DFT results

the gas-phase reaction RuCpEt(CO)2 → RuCpEt(CO) + CO; PBE0-D3(BJ); d(Ru-C) to the leaving ligand in the reactant 1.851 Å; total WMBO to the leaving ligand 1.09; relaxed stretching force constant of the bond being broken 351 N/m; q<sub>Bader</sub>(LG), reactant (LG = leaving group) -0.18 e; bond snapping energy (electronic, unrelaxed fragments) 271 kJ mol⁻¹